Formula & Case & Method & Result \\
\hline
bis(1-dimethylamino-2-propoxo)nickel adsorbed on α-cristobalite SiO2(101) with 4.9 single silanols per nm² & coverage 0.61 per nm², intact & r2SCAN+rVV10 & Bader charge on the adsorbate (net, positive for electron loss) 0.15 e; vacuum-level change caused by the adsorbate -1.13 eV \\
Ta((CH3)3CN)(HN(CH3)2)(N(CH3)2)2N adsorbed on N-terminated ε-TaN(10-11) & - & rev-vdW-DF2 & Bader charge on the adsorbate (net) -0.91 e; change in work function due to adsorption of one adsorbate per 1.96 nm² -0.59 eV; top harmonic vibrational frequency of the adsorbed species 3266 cm⁻¹ \\
ZrCl4 adsorbed on chlorinated rutile TiO2(110), with 2.6 terminal Cl and 2.6 bridging Cl per nm² & coverage 0.87 per nm², intact & r2SCAN+rVV10 & Bader charge on the adsorbate (net, positive for electron loss) 0.05 e; vacuum-level change caused by the adsorbate 0.47 eV \\
CH2C(C)O_ads on rhodium (111) & - & rev-vdW-DF2 & Bader charge on the adsorbate (net) -0.66 e; change in work function due to adsorption of one adsorbate per 1.01 nm² -0.13 eV; top harmonic vibrational frequency of the adsorbed species 3123 cm⁻¹ \\